Computed values

Within PBEsol, CCo<sub>2</sub> (#58) is found to have a density of states within about 0.2 eV of the Fermi level of 0.933 states/eV per atom.
Within r2SCAN+SOC, Ag<sub>4</sub>Sc (#87) is found to have a density of states within about 0.2 eV of the Fermi level of 0.347 states/eV per atom.
Cu<sub>2</sub>GaTi<sub>3</sub> (#123) was studied in PBEsol, where its density of states within about 0.2 eV of the Fermi level equals 0.995 states/eV per atom.
Within LDA, MgZrPd2 (P4/mmm) is found to have a density of states within about 0.2 eV of the Fermi level of 0.765 states/eV per atom and a mean Fermi velocity of 4.420 10⁵ m/s.
Within EV93, the (101) surface of TaRh2 (I41/amd) (7.6 Å film) is found to have a density of states within about 0.2 eV of the Fermi level of 0.731 states/eV per atom.
CoNb<sub>2</sub>Si<sub>2</sub> (#12) was studied in HSE06, where its density of states within about 0.2 eV of the Fermi level equals 0.291 states/eV per atom.
The (001) surface of YZrGe (I4/mmm) (7.9 Å film) was studied in vdW-DF3-opt1, where its density of states within about 0.2 eV of the Fermi level equals 1.078 states/eV per atom.
the HfMgZnZr (110) surface (#99) (8.7 Å film) was studied in HSE06, where its density of states within about 0.2 eV of the Fermi level equals 0.625 states/eV per atom.